Calculated properties

- cubic SrF2(110)/orthorhombic perovskite SrRuO3(100): r2SCAN+rVV10 (remark: an idealized interface; this method failed its lab check) reciprocal of the relaxed-ion interface capacitance per unit area -0.7 m²/F, interface contribution to EOT (relaxed ions) -0.2 angstrom
- TaNi3/3C-SiC(100) metal-semiconductor junction: r2SCAN with HSE06 band edges (remark: this method failed its lab check) electron Schottky barrier 0.53 eV, hole Schottky barrier 1.69 eV
- Pm-3m Sc3InN(111) on Ibam SiS2(100): r2SCAN+rVV10 with HSE06 band edges (remark: this method failed a lab check: a barrier's change between two metals on one substrate) electron Schottky barrier 1.33 eV, hole Schottky barrier 2.55 eV
- hexagonal MoSe2(0001)/rhombohedral CuGaO2(11-20): r2SCAN+rVV10 work of separation 0.49 J/m2, shortest nearest-neighbor distance across the interface 2.84 angstrom, interface dipole Δ -0.12 eV